We ran r2SCAN on Y<sub>2</sub>CuGa intermetallic (Fm-3m) and found that its occupation n_4p per Ga atom is 2.7 and its mean energy of the filled gallium 4p states measured from the Fermi level is -1.85 eV. We ran r2SCAN on CaMn5P3 (Cmcm) and found that its Bader volume averaged over Ca sites is 13.8 Å3, its Bader volume averaged over Mn sites is 12.1 Å3 and its Bader volume averaged over P sites is 21.0 Å3. When KNd2CuS4 (Cmcm) is calculated with r2SCAN, the unsigned quadrupole coupling constant (QCC) of Cu is 10.6 MHz and the highest ν<sub>NQR</sub>(Cu) is 5.95 MHz. When sodium gold oxide (NaAuO<sub>2</sub>) (Cmcm) is calculated with r2SCAN, the r2SCAN band gap without spin-orbit coupling is 1.48 eV.